formula; case; functional; remark; reaction energy of ligand uptake [eV]
(11-20)-oriented α-AlF₃; reaction AlI2* + F* + SiI4(g) → AlI3* + SiFI3(g) at a top Al atom (originally bonded to 5 F), 1.39 nm² cell; HSE06-D3(BJ)//r²SCAN+rVV10; "not checked against measurements; a state may be metastable"; 0.63
5-coordinated surface site of ScF₃ (100); reaction Sc(dmae)2* + F* + Hdmae(g) → Sc(dmae)3* + HF(g) (dmae = 2-dimethylaminoethoxide) at a top Sc atom (originally bonded to 5 F), 1.62 nm² cell; rev-vdW-DF2//r²SCAN+rVV10; "not checked against measurements; a state may be metastable; crowded by its periodic images; includes a rearrangement of the surface"; -0.20